DFT results

Compound; Space group; Case; Functional; Remark; Result
SnHfSr3O7; I4mm; -; MS-PBEl; -; hole effective mass (harmonic mean over directions) 1.388 m₀
Cu2AgS2O10; C2/m; pressurized to 5 GPa; N12; doubtful: a label or description may not fit the structure that was computed; volume 11 Å³/atom